compound  system  method  remark  nuclear quadrupole coupling constant C_Q of ⁷¹Ga [MHz]
amorphous InGaZnO4 quenched at 3 K/ps  Ga atom (bonded to 4 O; 3.73 Å from the defect) at interstitial H (charge -1; as a hydroxyl; nearest metals Ga at 2.4 Å, Ga at 2.4 Å, In at 2.6 Å, In at 2.7 Å and In at 2.9 Å)  LAK on r²SCAN geometries  such values missed their lab check; a learned potential made the glass; metals trap two of the electrons, and in HSE06 such forms are almost never as stable as charge +1; the sign means little, as η is near 1  -18.4